At the r2SCAN meta-GGA level, Au4AsP5 [Cm] shows an enthalpy of mixing ΔH_mix from the C2/m end members Au2P3 and Au2As3 of -11.19 meV per atom.
At the r2SCAN meta-GGA level, carbon incorporated on the nitrogen sublattice (C_N) (next to 3 Al and 3 In) in Al2InScN4 [R3m] (sublattice concentration 1/16) (remark: doubtful: the moment doesn't fit the electron count, so bands are partly filled on this k-mesh) shows a total spin moment per cell of 0.837 μB and a largest single-site spin moment (m_max) of 0.212 μB.